DFT results

Crystal, Space group, Theory, Remark, Average volume per atom [Å3/atom]
Ba2ZnAsSb, P21/m, PBEsol, -, 33.7
monoclinic Ru2Ni6Si3Ge, Pm, PBEsol, -, 11.6
rhombohedral SrZrPI, R3m, PET-OMat-S (machine-learned potential), -, 27.5
monoclinic Ga3Al2As3Sb2, Cm, PET-MAD-S 1.6 (machine-learned potential), -, 25.2
Pt12Si3Ge, Cm, r²SCAN, -, 15.1
triclinic Sn2HgBi2, P-1, PET-OMAD-S (machine-learned potential), doubtful: it relaxed to a cell whose proportions differ from the given one's by over 8%, 28.1
tetragonal TaIr2, I41/amd, PET-OMat-S (machine-learned potential), -, 15.5
tetragonal Cs6KNaS4, I-42m, HSE06, -, 41.8
TiMnCoSn, F-43m, r²SCAN+rVV10, -, 13.5
monoclinic In2Te2S3, C2/m, rev-vdW-DF2, -, 27.9
hexagonal Mg3Y3PdAgAl, P-6, SevenNet-0 (machine-learned potential), -, 23.1
Cs3BAs2, C2/c, PBEsol+D3(BJ), -, 35.2
monoclinic niobium disulfide, Cm, HSE06+D3(BJ), -, 18.1
monoclinic TiMo3, P21/m, r²SCAN, -, 15.7
tetragonal GaBSi4P2, I-4, LDA, -, 17.2
trigonal Sr5PbTe6, P-31m, HSE06, -, 37.6